Simulation summary

GaCoF6 (R-3), 2.5 GPa / DFT-r2SCAN / mean density of states in a window of roughly ±0.2 eV centred on EF 0.638 states/eV per atom / degree of spin polarisation around EF -100 % / max. atomic spin moment ms 3.244 μ_B
CsKZn2P2 (P-3m1) / PET-OMat-S (machine-learned potential) / ΔEf -0.44 eV per atom
HfZr2Pt4Bi4 (I-42m), +3.38% shear deformation between [100] and [001] / revPBE0 / computed VBM–CBM gap 1.20 eV
Rb2ZnGeSe4 (I-42m) / DFT-r2SCAN / mean atomic volume 28.5 Å³/atom
Ni2CuIn (P4/mmm) / MGGAC (remark: doubtful) / average Fermi velocity 4.244 10⁵ m/s
MgAl2SnO6 (P-3m1) / SevenNet-0 (machine-learned potential) / ΔEf -2.45 eV per atom
Ag6PNbS8 (P-4m2) / DFT-HSE06 / calculated density 3.457 g/cm³ / nearest-neighbor distance averaged over all atoms 2.324 Å / unit cell dimension a 8.866 Å / c lattice constant 6.279 Å / mean distance between the phosphorus site and the 4 closest atoms 2.051 Å
C3H6N8 (P-1), 1 GPa / r2SCAN+D3(BJ) / unit cell dimension a 6.068 Å / cell parameter along the b axis 6.888 Å / c lattice constant 7.820 Å / calculated density 1.884 g/cm³ / nearest-neighbor distance averaged over all atoms 1.165 Å / minimum distance from C to its nearest neighbors 1.305 Å
Cu2SnSb (P-6m2) / PET-OMat-S (machine-learned potential) / mean atomic volume 19.5 Å³/atom
MnPd3Ni4 (Immm), fixed MnPd3Cu4 cell / DFT-r2SCAN / magnetization M 1.02 μB per atom
V2AlC MAX phase (P63/mmc) / DFT-PBEsol / calculated density 5.000 g/cm³ / nearest-neighbor distance averaged over all atoms 2.179 Å / unit cell dimension a 2.880 Å / c lattice constant 13.03 Å / mean distance between the vanadium site and the 3 closest atoms 2.000 Å; vs experiment: density 4.8 g/cm³ (211 MAX phase), a = 2.916, c = 13.13 Å
In4Al3P4As3 (R3m), fixed In4Al3P4Sb3 cell / DFT-r2SCAN / computed lowest direct band-gap energy E_dir 0.644 eV
K2AgAuSe2 (C2/m), fixed K2AgAuS2 cell / EV93 / computed lowest direct band-gap energy E_dir 2.776 eV
Sr3MoO6 (C2/m), uniaxial [010] strain of -2.25%, laterally clamped / mBEEF / computed VBM–CBM gap 2.73 eV
Ni2SnSb (Amm2) / DFT-PBEsol / calculated density 9.219 g/cm³ / nearest-neighbor distance averaged over all atoms 2.579 Å / unit cell dimension a 3.907 Å / cell parameter along the b axis 3.452 Å / c lattice constant 9.559 Å / mean distance between the nickel site and the 8 closest atoms 2.633 Å
Cd3Zn5S4Se4 (P3m1) / PET-OMAD-S (machine-learned potential) / mean atomic volume 22.8 Å³/atom